Formula  Symmetry  Case  Theory  Remark  top zone-centre optical mode [cm-1]
ZnIn2Se4  P-42m  -2% biaxial strain in the (001) plane  HISS  without LO-TO splitting  231
SrRh2Zn intermetallic  R-3m, rhombohedral  -  optPBE-vdW  without LO-TO splitting  228
ZrSn2SiO8  Cmm2, orthorhombic  -  DFT (r2SCAN)  without LO-TO splitting  818
MgHg2Zn3Te6 (magnesium mercury zinc telluride)  P3m1, trigonal  -  DFT (r2SCAN)  without LO-TO splitting  275
CdLaPt2Al2 intermetallic  P-3m1, trigonal  -  SevenNet-l3i5 (machine-learned potential)  without LO-TO splitting  272
BaAu2 intermetallic  P6/mmm, hexagonal  -  hybrid DFT (HSE06)  without LO-TO splitting  100
Hg4Zn2S3Se3  P3m1, trigonal  -1.5% biaxial strain in the (0001) plane  Stillinger-Weber (force field)  without LO-TO splitting  425
LaCo2B2 (lanthanum cobalt boride)  I4/mmm, tetragonal  -2% biaxial strain in the (001) plane  hybrid DFT (HSE06)  without LO-TO splitting  642
Ag2CO3  P21/m  +1.5% biaxial strain in the (010) plane  PET-OMat-S+D3(BJ) (machine-learned potential)  without LO-TO splitting  1479
WC-type ZrS  P-6m2, hexagonal  -2% biaxial strain in the (10-10) plane  hybrid DFT (HSE06)  without LO-TO splitting  353
BaMgAu2V2O8  P-3, trigonal  on the lattice of BaMgAg2V2O8  PET-OMAD-S (machine-learned potential)  without LO-TO splitting  857
Ba2CoZnO2Se2  P3m1  -  DFT (r2SCAN)  not the ground state; without LO-TO splitting  620